First-principles data

Crystal & Space group & Case & Theory & Remark & Result \\
\hline
a C vacancy near the interface of Al2O3 on 4H-SiC(0001) & - & 1.4 Å into the 4H-SiC from interface 1, the Si face, (0001), of 4H-SiC against Al2O3, at a site bonded to 4 Si & HISS & one site in one model; the defect moves or rebonds away from this site; not converged with the cell's size; the same calculation in HSE06 missed its lab check & defect level (+4/+2) above EV of 4H-SiC 0.60 eV \\
glassy In2O3 & - & O atom (bonded to 4 In; 3.38 Å from the defect) at an O vacancy with one H 2.5 Å away (charge -1; as H on metal; the missing O was bonded to 3 In; the metals nearest to the vacant site are In at 1.7 Å, In at 2.0 Å, In at 2.5 Å, In at 3.3 Å and In at 4.0 Å) & r²SCAN & not checked against measurements; a learned potential made the glass; it may ionize in a larger cell; metals trap two of the electrons, and in HSE06 such forms are almost never as stable as charge +1; without the cell's charged background, about 0.2 eV higher per unit of positive charge; with the core hole its sign may differ & initial-state ΔBE(O 1s) vs. the O mean in the defect-free film 0.13 eV; initial-state O 1s core-level shift (CLS) from the same atom's binding energy in the pristine structure -0.11 eV \\
perovskite BaZrO3 with 1 Al for Zr and 1 F for O in 8 formula units & - & lowest arrangement found, stress-free, space group P4, pseudocubic axes a ≤ b ≤ c, single domain at 0 K and fixed strain & GGA-PBEsol & not checked against measurements; its symmetry isn't settled & differential permittivity along c averaged over fields from −1 to +1 MV/cm 50.8; change in c-axis polarization on applying 1 MV/cm along c with the stiffer polarity 4.31 μC/cm2; U_stored (1 MV/cm, E ∥ c, stiffer polarity) 2.14 J/cm³; induced dipole moment per unit volume at 1 MV/cm along +c or −c, whichever is dielectrically softer 4.51 μC/cm2; stored energy density at 1 MV/cm along c (softer field polarity) 2.28 J/cm³ \\
beryllium-doped Hf0.5Zr0.5O2 in the polar Pca2_1 phase, Be on 3.12% of cation sites with compensating V_O on 1.56% of O sites & - & ε = 0% (biaxial), (111) film, Zr16Hf15BeO63 SQS supercell, uniform P reversal along the tetragonal-mediated path & r²SCAN+rVV10 & this method missed its lab check; the tetragonal structure is distorted; real films switch at far lower fields & Ec,int from the path's maximum slope, forward direction 12.9 MV/cm; intrinsic switching field from the maximum slope of the energy path, backward 10.3 MV/cm \\
bare β-Ga2O3(010) & - & S atom (bonded to H and C, and to Ga of the surface; donating an H bond to O) of intact adsorbed EtSH, coverage 0.73 per nm² & r²SCAN ΔSCF on r²SCAN+rVV10 geometries & not checked against measurements; the surface is metastable, as it has a lower form; at best metastable, as a reacted form is lower & S 2p3/2 XPS chemical shift with respect to gaseous ethanethiol (S bonded to H and C) 0.49 eV; initial-state part of the S 2p3/2 shift (relative to S bonded to H and C in gaseous EtSH) 2.27 eV; final-state (screening) part of the S 2p3/2 shift (relative to S bonded to H and C in gaseous EtSH) -1.78 eV \\
clean C54-TiSi2(001) slab & - & surface Ti atom (bonded to 8 Si, and to Cl of the adsorbate; 0.1 Å above the adsorbate-free surface's top heavy atom; one of 2 alike) beside reacted MoOCl4 (split into Cl2Mo (on Si and Ti), O (on Si and Ti) and 2 × Cl (on Ti)), θ = 0.64 nm⁻² & r²SCAN ΔSCF on r²SCAN+rVV10 geometries & its lab check passed, but had no case like this; the thin slab distorts; the surface is metastable, as it has a lower form; other products may be lower & titanium 2p3/2 core-electron binding energy shift (ΔCEBE) from the same level in the substrate 0.89 eV; initial-state part of BE(Ti 2p3/2) − BE(substrate Ti 2p3/2) 1.12 eV; relaxation contribution to the Ti 2p3/2 chemical shift with respect to the substrate peak -0.23 eV \\
amorphous In-Zn oxide (In:Zn = 1:3) & - & H on metal at an O vacancy holding one H (charge -1; with two electrons trapped on metals) & HSE06 on r²SCAN geometries & such values missed their lab check, which had only other elements; a learned potential made the glass; most sites may ionize in a larger cell; some sites aren't minima in HSE06; some sites include a lasting rearrangement of the glass; most sites are probably less stable than at charge +1 & arithmetic mean of the ²H C_Q magnitudes at 27 sites 0.065 MHz; minimum magnitude of the ²H quadrupolar coupling constant C_Q over 27 sites 0.032 MHz; ²H nuclear quadrupole coupling constant C_Q (absolute value, maximum over 27 sites) 0.095 MHz; ²H C_Q magnitude std. dev. (1σ, 27 sites) 0.014 MHz; average of abs(C_Q) for hydrogen-2 over the 7 sites where it is bound to 1 In and 1 Zn 0.067 MHz; average of abs(C_Q) for hydrogen-2 over the 15 sites where it is bound to 2 Zn 0.063 MHz \\
HZO (HfZrO4) & Pc, #7 & Y_Hf–H_i pair, polar orthorhombic phase, Hf and Zr in alternate (001) planes, charge +1, spin 1/2, about C1 symmetry, nucleus: Hf with 7 O at 2.07 to 2.16 Å and 1 H at 2.42 Å, 3.22 Å from the atom with the most spin & r²SCAN on HSE06 geometries & the isotropic part lacks core polarization & ¹⁷⁷Hf isotropic hyperfine parameter a_iso -5.58 MHz; ¹⁷⁷Hf anisotropic hyperfine parameter b (A∥ = a + 2b) -0.15 MHz \\
cation-codoped polar orthorhombic HfO2 containing Ca (6.25% of cation sites) and Nb (12.5% of cation sites) & - & fully relaxed Hf26Nb4Ca2O64 supercell, one special quasi-random structure & r²SCAN+rVV10 & - & average Bader charge per Nb atom 2.88 e; average Bader charge per Hf atom 2.73 e; average Bader charge per Ca atom 1.58 e; average Bader charge per O atom -1.34 e \\
scandium- and vanadium-codoped HfO2, space group Pbcn (No. 60), cation-site fractions 9.38% Sc and 9.38% V & - & fully relaxed Hf26Sc3V3O64 supercell, one special quasi-random structure & DFT-LDA & not checked against measurements & energy difference from the polar Pca2_1 phase, E − E(Pca2_1) 72.7 meV per formula unit \\
R3m γ-InSe with 3.12% P_Se (P concentration 5.3×10²⁰ cm⁻³) & - & bulk vdW solid, neutral dopant array, 3-fold In-coordinated site in the lower half of the layer (z), undoped-host lattice parameters from r2SCAN+rVV10, site point group 3m, SOC off & LAK on r²SCAN+rVV10 geometries & not checked against measurements; another form is close in energy, and other methods may prefer it & ratio of free-hole concentration to dopant concentration 1 \\
hydroxylated wurtzite ZnO(10-10) (OH_t 3.0 nm⁻², OH_br 3.0 nm⁻², H2O 3.0 nm⁻²) & - & N atom (in C6H18N3Sn; bonded to 2 C and Sn; accepting an H bond from O) of the adsorbed product of the step O-H* + Sn(NMe2)4 → O-Sn(NMe2)3* + HNMe2, θ = 0.75 nm⁻² & HSE06 ΔSCF on r²SCAN+rVV10 geometries & not checked against measurements; the product may have lower forms & N 1s binding energy shift with respect to N bound to 2 C and one Sn in gas-phase TDMASn -0.30 eV \\
h-BN & P63/mmc & C on B's site next to a vacancy of B, at the measured lattice, charge -1, spin 1/2, about Cs symmetry, nucleus: N with 3 B at 1.44 to 1.50 Å, 2.47 Å from the atom with the most spin & r²SCAN on HSE06 geometries & in a test radical the isotropic part was over 25% off the all-electron value & ¹⁴N isotropic hyperfine coupling constant 9.76 MHz; ¹⁴N anisotropic hyperfine constant b (A∥ = a + 2b) 1.39 MHz \\
an extra La atom in amorphous MgAl2O4 & - & mean over cells' lowest sites & DD-PBE0 on r²SCAN geometries & not checked against measurements; a learned potential made the glass; charge or spin leaves the guest in some cells; a charge between them is left out, as it didn't stay on the guest & (3+/+) defect level above the top of the valence band 5.35 eV \\
an O dangling bond (backed by one Hf) with Cl in place of the O near the interface of amorphous HfO2 on monolayer MoS2 & - & 2.0 Å into the amorphous HfO2 from interface 1 & HISS & one site in one model; not checked against measurements & passivation reaction energy (negative if exothermic) exchanging atoms with Cl2 molecules and O2 molecules (Fermi level at mid-gap of monolayer MoS2) -1.29 eV \\
reactant adduct in the vapor-phase ligand-exchange step RhCl3 + SiH(CH3)3 → RhHCl2 + SiCl(CH3)3 & - & multiplicity = 1 & PW6B95-D3(BJ)//ωB97X-D3(BJ) & not checked against measurements; a ground state's spin is unsure & H_rel (298 K, separated reactants as zero) -130.8 kJ mol⁻¹ \\
O_i near the interfaces of Hf0.5Zr0.5O2 with a SiO2 interlayer on Si(001) & - & 1.9 Å into the amorphous Hf0.5Zr0.5O2 from interface 2, the first interface of SiO2 with Hf0.5Zr0.5O2, bonded to 2 Hf + 1 O at charge 0, bonded to 2 Hf + 1 Zr at charge -2 & r²SCAN & one site in one model; shallow levels aren't counted & equilibrium charge state for any Fermi level position in the Si gap -2 e \\
clean Cu2O(111) slab & - & C atom (in C5HF6O2; bonded to 3 F and C; one of 2 alike) of reacted hexafluoroacetylacetone (enol) (split into C5HF6O2 (on Cu) and H (on O)), θ = 0.81 nm⁻² & r²SCAN ΔSCF on r²SCAN+rVV10 geometries & not checked against measurements; another termination may be more stable; the surface is metastable, as it has a lower form; includes a rearrangement of the slab; other products may be lower & initial-state part of the C 1s shift (relative to C bonded to 3 F and C in gaseous Hhfac, a mean over 2 such atoms) -0.02 eV \\
CH2CCHN* → CH2CCN* + H*, Al/Cu-terminated θ-CuAl2(101) & - & - & harmonic transition-state theory on RPBE//rev-vdW-DF2 & the surface itself rearranges & log10 k_fwd (s⁻¹) at 200 °C 0.4; log10 k_fwd (s⁻¹) at 300 °C 2.6; log10 k_fwd (s⁻¹) at 400 °C 4.3; log₁₀(k_−1/s⁻¹), reverse step, per site with θ = 1 for each reacting adsorbate, T = 300 °C 4.2 \\
N out-diffusion at the Al/Ni-terminated NiAl(110) surface & - & adsorbate density 5.7 N nm⁻² (4/cell), subsurface-to-surface path of the weakest-bound atom between its lowest-energy sites, initial depth up to 2.15 Å, remaining adsorbates on the surface & RPBE on rescaled rev-vdW-DF2 geometries & not checked against measurements & overall energy barrier without zero-point correction 0.98 eV \\
Hf2Si2O5N2 with an amorphous structure & - & reaction Hf-O + NH3 → Hf-NH2 + H-O of one molecule with one Hf-O bond, at one representative 2.33 Å Hf–O bond, attacked Hf coordinated by 5 O and 2 N, leaving O by 1 Si and 2 Hf at 87° and 108° to that bond & rev-vdW-DF2 on r²SCAN+rVV10 geometries & not checked against measurements; a learned potential made the glass; other bonds change too; the search is unsure in glasses with a metal & pre-reaction complex (PRC) formation energy from the free gas molecule and the empty glass host 0.45 eV \\
B1 magnesium oxide & - & Rh_Mg center, charge +1, atom: O with 1 Rh at 2.08 Å and 5 Mg at 2.12 to 2.15 Å, 2.1 Å from the defect & r²SCAN ΔSCF & such values missed their lab check & O 1s BE shift vs. pristine crystal 0.80 eV; initial-state component of the oxygen 1s XPS chemical shift, referenced to the defect-free host 1.27 eV; final-state contribution to the O 1s core-level shift relative to the perfect crystal -0.47 eV \\
aqueous cleavage of the B-O bond of BF2-OSi(OH)3 (a cluster model of borosilicate glass) by OH⁻ with N(CH3)4⁺ & - & 3 more waters included explicitly, 1 mol dm⁻³ etchant with its components already associated, proceeds associatively, not by the lowest path found & ωB97M-V/SMD//B3LYP-D4 & this method missed its lab check; rough, as a constrained structure stands in for a saddle & effective activation Gibbs energy at 25 °C (maximum rise above the lowest preceding minimum, reactants included) 106.6 kJ mol⁻¹ \\
otherwise H-covered Si(110) & - & band of the Si-H stretch of SiH bonded to three Si (the higher in wavenumber of 2 such; one mode per cell) at the reacting site after the step H2O(g) → OH* + H* (at two bonded surface atoms (bare Si and bare Si)), 1.3 nm² cell & GGA-PBEsol & the product may have lower forms & mean bond length ⟨r⟩ of the stretching bonds 1.509 Å \\
amorphous InGaZnO4 cooled from the melt at 270 K/ps & - & O vacancy (charge +1; the missing O was bonded to 1 In, 1 Ga and 2 Zn; nearest metals Ga at 1.6 Å, Zn at 2.1 Å, In at 2.3 Å, Zn at 2.7 Å and Ga at 3.4 Å) & HSE & not checked against measurements; a learned potential made the glass; the structure isn't a minimum in HSE06 & E(q) − [E(q+1) + E(q−1)]/2 (positive means charge state q is never stable) 1.19 eV \\
C on O's site near the interface of amorphous SiO2 on β-Ga2O3(-201) & - & 3.2 Å deep, β-Ga2O3 side of interface 1 & HSE & one site in one model; a metastable level; this method missed its lab check & (+1/0) charge-state transition level above the valence-band edge of β-Ga2O3 2.48 eV; (0/-1) charge-state transition level above the valence-band edge of β-Ga2O3 2.77 eV; (-1/-2) charge-state transition level above the valence-band edge of β-Ga2O3 2.19 eV \\
corundum (alumina) & - & Ca_Al–H_i pair, charge +1, spin 1/2, about C1 symmetry, nucleus: Ca with 7 O at 2.08 to 2.89 Å and 1 H at 2.15 Å, part of the defect, 3.99 Å from the atom with the most spin & DD-PBE0 on HSE06 geometries & - & quadrupole coupling constant e²qQ/h of ⁴³Ca -5.73 MHz; integrated spin magnetization in the atom's Voronoi volume 0.015 electrons \\
wurtzite aluminum nitride & P6_3mc, #186 & Ge_Al–S_N pair, charge +1, spin 1/2, about Cs symmetry, nucleus: Al with 4 N at 1.89 to 1.90 Å, 3.33 Å from the atom with the most spin & PBEsol on HSE06 geometries & this charge is never the stable one & aluminum-27 nuclear quadrupole coupling eQV_zz/h 1.31 MHz; integrated spin magnetization in the atom's Voronoi volume 0.015 electrons \\
RhCl(PF3)2(a) → Rh(PF3)2(a) + Cl(a) on the Rh(211) surface with a preadsorbed boron density of 11.2 atoms/nm² & - & simulation cell of 1.78 nm² in the surface plane & r²SCAN+rVV10//rev-vdW-DF2 & the same calculation in rev-vdW-DF2 missed its lab check on clean surfaces' barriers; the surface itself rearranges; only an estimate, as no saddle converged; the slab's lower magnetic state isn't used; the clean surface's value is doubtful & coverage-induced shift of the transition-state energy from its clean-surface value, both relative to the gas phase 0.38 eV \\
antipolar orthorhombic (Pbca) Hf0.5Zr0.5O2 with Sr on 3.12% of the cation sites and compensating vacancies on 1.56% of the O sites & - & clamped to the polar phase's (001) plane at -2% biaxial strain, in its own lowest orientation, one quasi-random Zr16Hf15SrO63 cell & HSE06 on r²SCAN+rVV10 geometries & not checked against measurements & highest occupied state relative to that of the polar Pca2_1 film (anion alignment) -0.13 eV; ΔE_CBM vs polar Pca21 film (anion alignment) 0.17 eV \\
non-crystalline In-Ga oxide of metal composition In:Ga = 1:5 & - & O atom (bonded to 3 Ga; 3.85 Å from the defect) at interstitial H (charge -1; as a hydroxyl; nearest metals Ga at 2.3 Å, Ga at 2.5 Å, Ga at 2.6 Å, Ga at 2.7 Å and Ga at 2.7 Å) & LAK on r²SCAN geometries & such values missed their lab check; a learned potential made the glass; metals trap two of the electrons, and in HSE06 such forms are almost never as stable as charge +1; includes a lasting rearrangement of the glass & ¹⁷O NMR quadrupolar coupling parameter C_Q 4.16 MHz \\
amorphous In-Ga-Zn oxide (In:Ga:Zn = 2:1:2) & - & O atom (bonded to 1 In, 1 Ga and 2 Zn; to 1 In and 2 Zn without the defect; 3.44 Å from the defect) at interstitial H (charge +1; as a hydroxyl; nearest metals Zn at 2.3 Å, Ga at 2.5 Å, Zn at 2.5 Å, In at 2.7 Å and Ga at 2.9 Å) & r²SCAN & such values missed their lab check; a learned potential made the glass & ¹⁷O NMR quadrupolar coupling parameter C_Q 2.47 MHz; EFG tensor asymmetry 0.81 \\